Calculated properties

LaYFe₂CGe₂ in Cm, uniaxial strain ∥ [100]: +1%, transverse dimensions constant
functional: DFT (PBEsol)
theoretical band gap: 0.00 eV

ZrTeSe₄ in C2/m
functional: PET-OMat-S+D3(BJ) (machine-learned potential)
mean atomic volume: 25.9 Å^3/atom

SrCu₂SiS₄ in P-42c
functional: DFT (PBEsol)
mean atomic volume: 20.6 Å^3/atom

TaRu₄NiAl₂ in R-3m
functional: r²SCAN+rVV10
electronic density of states near the Fermi level (within about 0.2 eV): 0.489 states/eV per atom

MgAsP in Pna2₁
functional: mBEEF
remark: doubtful: it includes the strain energy of another functional's geometry
ΔH_f: -0.44 eV/atom

Ir2ZnGa in Fm-3m
functional: vdW-DF-cx
elastic modulus C44: 125.4 GPa
polycrystalline Poisson's ratio ν (Hill average): 0.300
longitudinal wave speed c_L in a polycrystal: 4.910 km s⁻¹
polycrystalline transverse sound velocity: 2.623 km s⁻¹
Debye temperature derived from elastic moduli: 364.0 K

KCN₅O₂ in Cc, under biaxial strain of -0.5% in the (001) plane
functional: HSE06 hybrid DFT
maximum first-shell bond length around carbon: 1.422 Å
relative change in the (001) interplanar spacing: 0.467 %

SrMg₂Li₆ in Immm
functional: HSE06 hybrid DFT
ΔH_f: 0.05 eV/atom